Computed values

Crystal; System; Theory; Remark; Computed gap of the cell at Γ (before the molecule comes) [eV]; Computed gap of the cell at Γ (with the molecule beside it, before it reacts) [eV]; Computed gap of the cell at Γ (at the transition state) [eV]; Computed gap of the cell at Γ (in the product) [eV]
a-Si2N2O; reaction Si-O + H2 → Si-H + H-O of one molecule with one Si-O bond, attack on Si bonded to 1 O and 3 N, cleaving one typical 1.64 Å bond to O that bridges 2 Si at 157°; PBE0-D3(BJ) on r2SCAN+rVV10 geometries; a learned potential made the glass; 5.91; 5.93; 6.04; 6.00